Calculated properties

orthorhombic Sb<sub>2</sub>WO<sub>6</sub> in Aea2 by PET-OMAD-S (machine-learned potential) → G<sub>H</sub> 37.25 GPa, aggregate Young's modulus Y (VRH) 95.81 GPa, Poisson's ratio (Hill) 0.286, polycrystalline longitudinal sound velocity 4.169 km s⁻¹, polycrystalline transverse sound velocity 2.282 km s⁻¹, Θ<sub>D</sub> (elastic) 318.2 K
TlInS2-III in P63/mmc, +2% biaxial strain in the (11-20) plane by PBEsol → strain energy per atom 4.764 meV per atom, average of the two in-plane principal stresses (tension taken as positive) 1.811 GPa